When Mn2Cl2BrI (R3m) (+0.5% uniaxial strain along [0001]) is calculated with rev-vdW-DF2, the electron band mass is 2.09 m_0.